DFT results

Sb4AlNAs4 [No. 82]; GGA-PBEsol (remark: without LO-TO splitting); highest phonon wavenumber at q = 0 (without LO–TO splitting): 380 1/cm
ordered Rb0.5Cs0.5TlBr0.5Cl1.5 [No. 6]; PET-OMAD-S (machine-learned potential) (remark: without LO-TO splitting); highest phonon wavenumber at q = 0 (without LO–TO splitting): 138 1/cm
CoAg5 [P4/mmm]; EAM (force field) (remark: without LO-TO splitting); highest phonon wavenumber at q = 0 (without LO–TO splitting): 216 1/cm
NaAgGa2S4 [I-4]; r²SCAN (remark: without LO-TO splitting); highest phonon wavenumber at q = 0 (without LO–TO splitting): 366 1/cm
In2Al2N3P [No. 8]; GGA-PBEsol (remark: without LO-TO splitting); highest phonon wavenumber at q = 0 (without LO–TO splitting): 671 1/cm
YLuAl6 [P-6m2]; GGA-PBEsol (remark: without LO-TO splitting); highest phonon wavenumber at q = 0 (without LO–TO splitting): 329 1/cm
RbCdIrH6 [No. 216]; N12 (remark: without LO-TO splitting); highest phonon wavenumber at q = 0 (without LO–TO splitting): 2051 1/cm
ordered Cd0.25Hg0.75S0.5Te0.5 [No. 160]; Stillinger-Weber (force field) (remark: without LO-TO splitting); highest phonon wavenumber at q = 0 (without LO–TO splitting): 328 1/cm
PbSi3 [No. 12]; GGA-PBEsol (remark: without LO-TO splitting); highest phonon wavenumber at q = 0 (without LO–TO splitting): 496 1/cm
InAl3N3As [No. 6]; r²SCAN (remark: without LO-TO splitting); highest phonon wavenumber at q = 0 (without LO–TO splitting): 724 1/cm
ZrVRu2 [P4/mmm]; r²SCAN (remark: without LO-TO splitting); highest phonon wavenumber at q = 0 (without LO–TO splitting): 255 1/cm
Ta2WV2C5 [P3m1]; PET-OMat-S (machine-learned potential) (remark: without LO-TO splitting); highest phonon wavenumber at q = 0 (without LO–TO splitting): 705 1/cm
Al5NP4 [No. 44]; GFN1-xTB (tight binding) (remark: without LO-TO splitting); highest phonon wavenumber at q = 0 (without LO–TO splitting): 471 1/cm
ordered Sr1.75Ca0.25As [No. 160], constrained to the Sr7CaP4 lattice; r²SCAN (remark: without LO-TO splitting); highest phonon wavenumber at q = 0 (without LO–TO splitting): 193 1/cm
CaZn2P2 [No. 164], ε_[11-20] = +3%, uniaxial; r²SCAN (remark: without LO-TO splitting); highest phonon wavenumber at q = 0 (without LO–TO splitting): 302 1/cm
Pd5SiAs [No. 123]; MACE-MPA-0 (machine-learned potential) (remark: without LO-TO splitting); highest phonon wavenumber at q = 0 (without LO–TO splitting): 250 1/cm
Cu2GaAlO4 [Pmma]; r²SCAN (remark: without LO-TO splitting); highest phonon wavenumber at q = 0 (without LO–TO splitting): 788 1/cm
CaInLaGa [No. 216]; GGA-PBEsol (remark: without LO-TO splitting); highest phonon wavenumber at q = 0 (without LO–TO splitting): 168 1/cm
ordered AlP0.25As0.75 [No. 115]; GGA-PBEsol (remark: without LO-TO splitting); highest phonon wavenumber at q = 0 (without LO–TO splitting): 426 1/cm
γ-gallium selenide, ε_[11-20] = +1.6%, uniaxial; HSE06+D3 (remark: without LO-TO splitting); highest phonon wavenumber at q = 0 (without LO–TO splitting): 309 1/cm [expt.: unstrained GaSe (γ, R3m): highest zone-centre phonon = 307.4 cm⁻¹ (single crystal, 298 K, A1 mode, Raman scattering)]
ZrV3C4 [No. 25], constrained to the TiV3C4 lattice; GFN1-xTB (tight binding) (remark: without LO-TO splitting); highest phonon wavenumber at q = 0 (without LO–TO splitting): 803 1/cm
Ba2TiCuN [P4/mmm]; HSEsol (remark: without LO-TO splitting); highest phonon wavenumber at q = 0 (without LO–TO splitting): 433 1/cm
ordered InP0.2Sb0.8 [No. 160], +3% biaxial (0001) strain at constant perpendicular cell length; MACE-MPA-0 (machine-learned potential) (remark: without LO-TO splitting); highest phonon wavenumber at q = 0 (without LO–TO splitting): 264 1/cm
ScZnGaO4 [Imma]; PET-OMat-S (machine-learned potential) (remark: without LO-TO splitting); highest phonon wavenumber at q = 0 (without LO–TO splitting): 634 1/cm
ZnSiN2 [R3m]; rev-vdW-DF2 (remark: without LO-TO splitting); highest phonon wavenumber at q = 0 (without LO–TO splitting): 982 1/cm
Li2NaTa3O9 [P-3m1]; r²SCAN+D3(BJ)-ATM (remark: without LO-TO splitting); highest phonon wavenumber at q = 0 (without LO–TO splitting): 1016 1/cm
TaPt [No. 51], +2% [001] uniaxial strain, lateral dimensions fixed; r²SCAN (remark: without LO-TO splitting); highest phonon wavenumber at q = 0 (without LO–TO splitting): 172 1/cm
LaPtAl3 [No. 107]; GGA-PBEsol (remark: without LO-TO splitting); highest phonon wavenumber at q = 0 (without LO–TO splitting): 340 1/cm
CuIn2AsSe2 [No. 119]; PET-OMat-S+D3(BJ) (machine-learned potential) (remark: without LO-TO splitting); highest phonon wavenumber at q = 0 (without LO–TO splitting): 220 1/cm
ordered Mg0.25Cd0.75S [No. 215], (001) in-plane biaxial strain of -1.6%; GGA-PBEsol (remark: without LO-TO splitting); highest phonon wavenumber at q = 0 (without LO–TO splitting): 341 1/cm
K3Cu3Sb2 [No. 166]; GGA-PBEsol (remark: without LO-TO splitting); highest phonon wavenumber at q = 0 (without LO–TO splitting): 252 1/cm
ordered KAl0.5Ga0.5Te2 [No. 121]; r²SCAN (remark: without LO-TO splitting); highest phonon wavenumber at q = 0 (without LO–TO splitting): 317 1/cm